Simulation summary

Task: estimate the r2SCAN meta-GGA result for ordered VW0.5Mo0.5 (space group F-43m).
Answer: states at Fermi level with spin-orbit coupling 0.89 per eV per atom

Q: What does r2SCAN meta-GGA give for Sr2Zn5Sn3 (space group P4mm)?
A: The unscreened plasma energy of free electrons is 4.21 eV, the least unscreened plasma energy over polarisations is 2.35 eV, the lowest plasmon is 12.13 eV, the sunlight absorbed by an opaque piece is 43 %, the daylight through a 10 nm film is 19 % and the width of hyperbolic range is 0.08 eV.

Q: What does r2SCAN+rVV10 give for calcium bromide chloride (space group P3m1)?
A: The mean electron effective mass is 0.95 m_e.

Task: estimate the r2SCAN meta-GGA result for La2Pt2Ga (space group Cmmm).
Answer: volume 24 Å³/atom